Computed values

With DFT (r2SCAN), we obtain for a F–Si defect pair (F_O–Si_Zr) in m-zirconium dioxide (charge state +1, 3-fold coordinated O site, C1 symmetry) an average Si–O bond length over 3 bonds to the defect Si of 1.744 angstrom, an average F–Zr bond length over 2 bonds to the defect F of 2.192 angstrom and a total spin magnetic moment of 0 μ_B.
Calculations on a Mg–Si defect pair (Mg_Hf–Si_Hf) in ordered Hf0.5Zr0.5O2 [No. 7] (polar orthorhombic phase, alternating Hf and Zr (001) layers, charge state -2, C1 symmetry) with DFT (r2SCAN) yield an average Si–O bond length over 3 bonds to the defect Si of 1.632 angstrom and a total spin magnetic moment of 0 μ_B.